First-principles data

| Crystal | System | Theory | Remark | Result |
|---|---|---|---|---|
| Q³ α-cristobalite SiO<sub>2</sub>(101) surface (4.9 SiOH nm⁻²) | band of the symmetric Ir-C stretch of CH bonded to two C and Ir (one mode per cell) at the reacting site after the step O-H* + Ir(MeCp)(chd) → O-Ir(chd)* + MeCpH (chd = 1,3-cyclohexadiene), 1.6 nm² cell | DFT (PBEsol) | not checked against measurements; the product may have lower forms; rough, from few k-points | IR intensity per cell summed over both in-plane directions 9.7 km/mol |
| Pca2₁ Hf<sub>0.5</sub>Zr<sub>0.5</sub>O<sub>2</sub> with 3.12% Y on cation sites and 1.56% H on anion sites | stress-free, one quasi-random Zr16Hf15YO63H cell, lowest unconstrained path found for polarization reversal in 32 formula units | HSE06 on r2SCAN+rVV10 geometries | - | calculated bandgap energy (at the transition state) 5.82 eV |
| aqueous cleavage of the Si-C bond of SiF3-C≡CH (a cluster model of a low-k film, as made or after a plasma) by water | 3 further explicit waters, in pure water, associative path | DLPNO-CCSD(T)/CBS//B3LYP-D4 plus ωB97M-V/SMD solvation | this method missed its lab check | Gibbs energy of activation at 25 °C taken as the largest increase from the reactants or any preceding minimum 93.6 kJ/mol; base-10 logarithm of the per-bond Eyring rate (s⁻¹) in neat water at 25 °C -3.6 |
| pristine bixbyite-type In<sub>2</sub>O<sub>3</sub>(111) | F atom (bonded to Mo; one of 4 alike) of intact adsorbed MoF6, coverage 0.56 per nm² | HSE06 ΔSCF on r2SCAN+rVV10 geometries | its lab check passed, but had no case like this; partly dissociated, with a bond stretched by over 18%; at best metastable, as a reacted form is lower; a bond of the surface opens | BE(F 1s) relative to E<sub>vac</sub> of the surface prior to adsorption (single-line experimental calibration) 689.56 eV |